DFT results

AgDyTe2 [P-421m, No. 113] / r²SCAN+rVV10 and r²SCAN (remark: signs depend on the cell's orientation) / piezoelectric strain coefficient (d14) -3.9 pC/N / piezoelectric strain coefficient (d36) -15.4 pC/N